## Gd3MgHO5(2 2 1) in Cmc21
DFT (r2SCAN) results
E_surf: 1.16 J m-2

## Ni16Pt15AuGe7Si24B in P1
DFT (r2SCAN) results
formation enthalpy: -0.49 eV atom⁻¹

## CsBa20O20 in P1
r2SCAN+rVV10 results
volume per atom: 21.8 A^3/atom

## HfTaRu2 in Fm-3m
DFT (r2SCAN) results
remark: the magnetic order is undecided
net spin moment: 0.08 μB per atom

## Fe4Ni5Al10 in R-3m
DFT (r2SCAN) results
K_0: 136 GPa

## LaAl2N3 in Cmc21
hybrid DFT (HSE06) results
volume per atom: 13.1 A^3/atom

## Ba6PdCu(10-10) in P-31c, another cut
DFT (r2SCAN) results
E_surf: 0.44 J m-2

## KBeAlTe3 in C2/c, Li on Be's site
the study of a defect (r2SCAN+rVV10, against HSE06's band edges, with one trapped carrier's self-interaction removed) results
ΔH_f of the defect at E_F = E_VBM + E_g/2 in its most favorable growth limit: -0.38 eV

## CaBiSbO6 in P312
r2SCAN+rVV10 results
calculated E_gap: 2.16 eV

## RbPbLaF6 in Imm2, element: F, temperature: 800, vacancies: 0
PET-MAD corrected by r2SCAN+U, by classical dynamics results
log D_tr (or upper bound) for F in the ideal lattice from DFT-corrected MLIP MD at T = 800 K: -5.08 cm²/s
log F-ion conductivity (or upper bound) of the defect-free crystal at 800 K: -0.01 log₁₀ of S/cm
activation energy for F diffusion in the perfect crystal from MD with a DFT-corrected potential: 0.27 eV

## Cs3KW2S8 in Pbcn
HSE06+D3 results
volume per atom: 30.9 A^3/atom

## Ti2Cd2B3 in Cmcm, (010) surface
DFT (r2SCAN) results
remark: on (010), next to Cd
ΔE‡_diss from H2(g) (r²SCAN): 1.24 eV
E_FS(H2 dissociation, adjacent fragments, r²SCAN): 0.77 eV
r2SCAN transition-state energy for H2 dissociation: 1.24 eV